Calculated properties

Within r2SCAN, LiVRhTl [F-43m] is found to have an average volume per atom of 15.2 A^3/atom.
PbCd2Te3 [C2/c] was studied in PET-OMAD-S (machine-learned potential), where its average volume per atom equals 28.9 A^3/atom.